First-principles data

Task: estimate the r2SCAN+rVV10 result for GaCr2Te4 in Fd-3m, cubic.
Answer: magnetisation 0.41 T and spin polarisation at Fermi level 68 %

Task: estimate the DFT (r2SCAN) result for Ba5Sr2Zn in Pbam, orthorhombic.
Answer: magnetisation 0.023 T and spin polarisation at Fermi level 25 %

Q: What does r2SCAN+U give for NaCu3F6 in Cmmm, orthorhombic?
A: The magnetisation is 0.19 T and the spin polarisation at Fermi level is -100 %.

Task: estimate the r2SCAN+rVV10 result for Ba8NSe3S3 in R-3m, rhombohedral.
Answer: magnetisation 0.021 T and spin polarisation at Fermi level 59 %

Task: estimate the r2SCAN+U result for Ba4NiTc2O12 in R-3m, rhombohedral.
Answer: magnetisation 0.090 T

Q: What does DFT (r2SCAN) give for Mn3Ni4Al in I4/mmm, tetragonal?
A: The magnetisation is 1.70 T and the spin polarisation at Fermi level is -19 %.

Q: What does DFT (r2SCAN) give for MoFe2GaN in P4/mmm, tetragonal?
A: The magnetisation is 0.80 T and the spin polarisation at Fermi level is -90 %.

Q: What does DFT (r2SCAN) give for La3Pd in Cmcm, orthorhombic?
A: The magnetisation is 0.009 T and the spin polarisation at Fermi level is 6 %.